Computed values

formula, system, method, "min. O-Mo interatomic distance, d_min [Å]", Bader charge of the O solute [e], extra boundary-normal displacement of the grains compared with the clean boundary (positive = expansion) [Å]
O-decorated Σ9 (114)[11̄0] symmetric tilt grain boundary in bcc Mo, "interstitial, 2.37 solute atoms per nm²", r2SCAN, 2.06, -1.23, 0.15